Computed values

- alpha-quartz SiO₂ (space group P3₂21), Sn_Si–As_Si, charge +1, atom: As with 4 O at 1.67 to 1.69 Å, part of the defect: DFT-r2SCAN Bader charge of As (ground state) 2.81 e
- gaseous BMe2(OtBu), name: (tert-butoxy)dimethylborane: binary-encounter-Bethe (BEB) theory on Hartree-Fock orbitals with an ωB97M-V threshold (remark: not checked against measurements) total electron-impact ionization cross section at 10 eV 0.0129 Å², total electron-impact ionization cross section at 12 eV 0.242 Å², total electron-impact ionization cross section at 15 eV 1.34 Å², total electron-impact ionization cross section at 20 eV 5.51 Å², total electron-impact ionization cross section at 30 eV 12.0 Å², total electron-impact ionization cross section at 50 eV 17.7 Å²
- free-standing ZrO₂ slab (parent phase: tetragonal P42/nmc, orientation: (101), cation layers: 5), indices referred to a 3.6 × 3.6 × 5.2 Å cell, in-plane lattice parameters optimized, as-cut areas used, clean surfaces: PBEsol on r2SCAN+rVV10 geometries (remark: not checked against measurements) surface energy (mean of both faces) 1.0 J/m², energy relative to the bulk monoclinic (P21/c) phase 369.7 meV per cation, energy of the crystal that it was cut from relative to the bulk monoclinic (P21/c) phase 78.7 meV per cation, magnitude of the difference between its faces' vacuum levels 0.00 eV
- hydroxylated α-Al2O3(0001), with 15.3 bridging OH per nm², band of the O-H stretch of hydrogen-bonded OH bonded to two Al (2 modes per cell) at the reacting site before the step O-H* + Hf(MeCp)2Me(OMe) → O-Hf(MeCp)2(OMe)* + CH4, 1.4 nm² cell: rev-vdW-DF2 mean length of the stretching bonds 0.986 Å
- a free-standing (100) film of 6 cation layers cut from brookite (Pbca) TiO2, indexed on a 9.2 × 5.4 × 5.1 Å cell, with 1 × (3 O replaced by 2 N) on each face per 28 Å² cell: r2SCAN+rVV10 (remark: the same calculation in HSE06 missed its lab check; the k-mesh can miss a band edge) ionisation energy (from the bulk band edge, mean of both faces) 6.70 eV
- HCOOH adsorbed on a bare TiN(100) slab, undissociated, 0.86 molecules/nm²: r2SCAN+rVV10 (remark: the program warned about an electronic state; at best metastable, as a reacted form is lower in r2SCAN+rVV10) shortest bond from adsorbate O to surface Ti 2.18 Å, shortest hydrogen bond (O-H···N, from the adsorbate's H to the acceptor) 1.46 Å, largest change in O-H bond length on adsorption 0.136 Å, largest change in C-O bond length on adsorption -0.053 Å, largest change in C-H bond length on adsorption -0.001 Å
- polar orthorhombic (Pca21) Hf0.5Zr0.5O2 with Mg on 3.12% of the cation sites and compensating vacancies on 1.56% of the O sites, (001) film at 0% biaxial strain, one quasi-random Zr16Hf15MgO63 cell: r2SCAN+rVV10 volume per cation site 33.50 Å³, mean polar displacement of the anions from their fluorite sites 0.272 Å, mean in-plane stress (positive if tensile) 0.0 GPa
- amorphous InGaZnO_x (In/Ga/Zn molar ratio 3/1/2), In atom (bonded to 5 O; to 6 O without the defect; 2.52 Å from the defect) at an O vacancy (charge 0; the missing O was bonded to 1 In, 1 Ga and 2 Zn; nearest metals Ga at 1.8 Å, Zn at 1.9 Å, Zn at 2.4 Å, In at 2.5 Å and In at 3.4 Å): DFT-r2SCAN (remark: not checked against measurements; a learned potential made the glass; with the core hole its sign may differ) initial-state In 1s binding-energy shift (relative to its element's mean in the defect-free film) 0.22 eV, initial-state In 1s binding-energy shift (relative to the same atom without the defect) 0.26 eV
- H-terminated Si(100)-(2×1) (one H per dimer atom), C atom (in C6H15O3Si; bonded to 3 H and C; one of 3 alike) of the adsorbed product of the step Si-H* + Si(OEt)4 → Si-Si(OEt)3* + EtOH, adsorbed at an areal density of 0.85/nm²: r2SCAN ΔSCF on r2SCAN+rVV10 geometries (remark: not checked against measurements; the product may have lower forms) core-level C 1s binding-energy shift (relative to C bonded to 3 H and C in gaseous Si(OEt)4) -0.62 eV, initial-state part of the C 1s shift (relative to C bonded to 3 H and C in gaseous Si(OEt)4) 0.42 eV, final-state (screening) part of the C 1s shift (relative to C bonded to 3 H and C in gaseous Si(OEt)4) -1.04 eV
- gaseous Ru(EtCp)Et(CO)2⁻, doublet, anion of: dicarbonyl(ethyl)(ethylcyclopentadienyl)ruthenium: ωB97X-D3(BJ) Hirshfeld charge on the Ru atom 0.32 e, Hirshfeld charge on the ethylcyclopentadienyl ligand -0.42 e, Hirshfeld charge on the ethyl ligand -0.29 e, least positive Hirshfeld charge on one carbonyl ligand -0.35 e, most positive Hirshfeld charge on one carbonyl ligand -0.25 e, Hirshfeld spin population on the Ru atom 0.32
- C₂H₆ adsorbed on a bare GaN(101̄0) slab, undissociated, 1.01 molecules/nm²: RPBE-D3//r2SCAN+rVV10 (remark: not checked against measurements) adsorption energy (negative if bound) -0.33 eV
- Co solute at the (202̄1)[12̄10] STGB in hcp Ru, taking the place of ruthenium atoms, 4.18 solute atoms per square nanometre: LDA + Landauer transport (remark: the same calculation in r2SCAN missed its lab check on pure metals' clean boundaries; what a magnetic solute adds depends strongly on the functional; the functionals differ on the solute's moment; may not be converged; its magnetic state is unsure) specific resistance added to the clean boundary's 0.093 fΩ m², specific resistance 0.559 fΩ m², mean electron reflection probability 45.7 %, Landauer conductance per area 0.8162 ×10¹⁵ S/m²
- clean amorphous InGaZnO₄ surface, surface In atom (bonded to 3 O, and to C of the adsorbate; 0.5 Å below the adsorbate-free surface's top heavy atom) beside reacted MgCp2 (split into C5H5Mg (on O and Zn) and C5H5 (on In)), adsorbed at an areal density of 0.86/nm²: PBEsol ΔSCF on r2SCAN+rVV10 geometries (remark: its lab check passed, but had no case like this; one small patch, and a learned potential made the glass; other products may be lower) core-level In 3d5/2 binding-energy shift (relative to the substrate's own line) -0.06 eV
- the reaction acac* + N2H4* → Hacac* + NH2NH* on Ir(211), Hacac: acetylacetone (enol), acac: acetylacetonate: RPBE//rev-vdW-DF2 (remark: not checked against measurements) reaction energy (each species adsorbed separately) 0.29 eV
- AlN, V_Al–B_Al, in the most stable geometry along its diffusion pathway: DFT-HSE06 (remark: a rival form or path lies close; not checked against measurements) relaxation volume (charge -3, Fermi level at the valence band top) -2.9 Å³, relaxation volume (charge -3, Fermi level at the conduction band bottom) -23.9 Å³
- orthorhombic Ni₄B₃: optB88-vdW//rev-vdW-DF2 (remark: not checked against measurements) harmonic enthalpy of formation at 298 K -0.245 eV/atom
- AlCl3 adsorbed on fluorinated bixbyite In2O3(111), with 3.4 bridging F per nm², coverage 0.56 per nm², intact: HSE06-D3//r2SCAN+rVV10 (remark: not checked against measurements; counts from the monomer, though the vapour can be largely dimers; a bond of the surface opens) adsorption energy (negative if bound) -2.98 eV
- F⁺ fragment ion production via e⁻ + WF₂ → WF + F⁺ + 2e⁻ in the gas phase: r2SCAN-D4//ωB97X-D3(BJ) (remark: not checked against measurements; a ground state's spin is unsure) thermochemical threshold energy at 0 K 23.55 eV
- gaseous ZnCpEt, name: (cyclopentadienyl)(ethyl)zinc: ωB97M-V without VV10//ωB97X-D3(BJ) (remark: not checked against measurements) mean static electronic polarizability 15.5 Å³
- e + PbO₂ → O + PbO+ + 2e (dissociative ionization, gas phase): CCSD(T)//ωB97X-D3(BJ) (remark: not checked against measurements; a large triples correction) thermochemical threshold energy at 0 K 11.03 eV
- interstitial O in amorphous In-Zn oxide (In:Zn = 1:3), at a site where it rests at charge 0 as a peroxide ion, with O bonded to Zn at 2.08 Å, In at 2.27 Å, and O bonded to Zn at 2.02 Å, Zn at 2.02 Å, Zn at 2.05 Å, Fermi level at the conduction band minimum, against ½O2: HISS (remark: a learned potential made the glass; not checked against measurements, and a related check on crystals missed; one site in one model; includes a lasting rearrangement of the glass) formation energy (charge -2) -1.03 eV
- amorphous GaZnO_x (Ga/Zn = 1/2), O atom (neighbours Ga at 1.83 Å (which has 4 O), Zn at 1.87 Å (3 O), Zn at 1.97 Å (4 O); 2.94 Å from the defect) at an O vacancy (charge +1; the missing O was bonded to 1 Ga and 2 Zn; nearest metals Zn at 1.6 Å, Ga at 1.8 Å, Zn at 2.4 Å, Ga at 3.2 Å and Zn at 3.4 Å): LAK on r2SCAN geometries (remark: not checked against measurements; a learned potential made the glass; this form is never the stable one in HSE06) isotropic ¹⁷O hyperfine coupling -29.5 MHz, principal ¹⁷O hyperfine value (smallest in size) -15.3 MHz, principal ¹⁷O hyperfine value (middle in size) -15.7 MHz, principal ¹⁷O hyperfine value (largest in size) -57.4 MHz
- transition state of the gas-phase ligand exchange Rh(C2H4)2Cp + AlH3 → RhH(C2H4)2 + AlH2Cp, 2-step reaction in the singlet state, step 1: ωB97X-D3(BJ) magnitude of the imaginary frequency 246 cm-1, Rh-Al distance (additional bond between the two reactants) 2.98 Å, Rh-Al Mayer bond order (additional bond between the two reactants) 0.19, total Hirshfeld charge on the first reactant's atoms 0.26 e
- Pt(111)/wz-AlN(0001)/Pt(111) heterostructure under short-circuit conditions, thickness = 16 cation planes, misfit strain applied to the fcc Pt electrodes, abrupt interfaces and a single domain assumed: TASK on r2SCAN+rVV10 geometries (remark: the same calculation in r2SCAN+rVV10 missed its lab check; an electrode reconstructed; includes any change in the interface's bonding) change in the electron barrier on polarization switching (pointing away from the electrode minus toward it) -0.01 eV
- Rh(C2H4)2Cp adsorbed on Si-terminated MnP-type RhSi(011) (axes b < a < c): r2SCAN+rVV10//rev-vdW-DF2 (remark: the same calculation in rev-vdW-DF2 missed its lab check) formation energy (against Rh(C2H4)2Cp(g)) -1.12 eV, formation energy (against Rh(s), CH4(g) and H2(g)) 10.39 eV
- the gas-phase reaction Si(OMe)3(acac) → Si(OMe)3 + acac, acac: acetylacetonato: a collision-limit estimate on ωB97M-V//PBE0-D3(BJ) (remark: not checked against measurements) log10 of an upper bound on the high-pressure rate constant in s⁻¹ (200 °C) -26.6, log10 of an upper bound on the high-pressure rate constant in s⁻¹ (300 °C) -18.2, log10 of an upper bound on the high-pressure rate constant in s⁻¹ (400 °C) -12.3
- the gas-phase dissociative electron attachment e⁻ + AgH → Ag⁻ + H: PBE0-D3(BJ)//ωB97X-D3(BJ) (remark: not checked against measurements) thermochemical threshold energy at 0 K 1.05 eV
- the bcc Mo(110) / about 14 Å of melt-quenched MoO2 / bcc Mo(110) junction, mean of 3 small samples, listed from the bottom up, close-packed rows parallel: r2SCAN + Landauer transport (remark: this method missed its lab check on sharp joins of pure metals; a learned potential made the glass) specific resistance 51.2 fΩ m²
- porous methylated silica glass (SiCOH) containing two CH3 groups per three Si (modeled by Si₂₇C₁₈O₄₅H₅₄), reaction Si-O + H2 → Si-H + H-O of one molecule with one Si-O bond, saddle-point geometry for one typical bond, originally r(Si–O) = 1.61 Å, θ(Si–O–Si) = 143°, CN(attacked Si) = 4 O, CN(leaving O) = 2 Si: r2SCAN+rVV10 (remark: the glass is a bond-switching model) imaginary wavenumber with the rest of the glass held still 895 cm-1, distance from the attacked Si to the leaving O 1.79 Å, distance from the attacked Si to the molecule's attacking H 1.69 Å, distance from the molecule's attacking H to the transferred H 1.24 Å, distance from the leaving O to the transferred H 1.08 Å
- Ni2GeP (space group Pbcm), r2SCAN structure, axes c < b < a: DFT-HSE06 ballistic conductance per area (across the (111) plane) 0.700 ×10¹⁵ S/m²
- hydrogenated amorphous carbon (a-C:H, 36 at.% H, C₉₆H₅₄ cell), one triplet O2 molecule, TS for passage through one cell's bottleneck, a ring of 26 C, centre 1.43 Å from the closest atom of the undisturbed matrix, closest approach of guest O to host H 1.70 Å: r2SCAN+rVV10 (remark: the glass is a bond-switching model; the search can miss sites where the gas takes an electron or reacts) Bader charge of the molecule -0.20 e, share of the free molecule's spin that stays on it 0.89, bond length in the molecule 1.243 Å, largest displacement of an atom of the glass 0.75 Å, strain energy of the glass 0.49 eV
- aqueous reaction of OH⁻ and N(CH₃)₄⁺ with Si(OH)₃-NHSiH₃ (a model cluster for Si3N4) that breaks the Si–N bond, 3 extra explicit H2O, [preassociated etchant] = 1 M, associative mechanism: ωB97M-V/SMD//B3LYP-D4 (remark: this method missed its lab check; the change with temperature is unreliable; ωB97M-V's Si-N barriers are far below those from measured etch rates) Gibbs energy barrier at 80 °C (largest rise from the reactants or any minimum reached first) 61.7 kJ/mol, log10 of the Eyring rate per bond in s⁻¹ (80 °C, 1 mol/L of preassociated etchant) 3.7